First-principles data

ZnCd2MgSe4 (Amm2); PBEsol; calculated minimum direct band gap: 0.969 eV
ScInN2 (Pm); PBEsol; hole eff. mass (directional harmonic avg.): 0.569 mₑ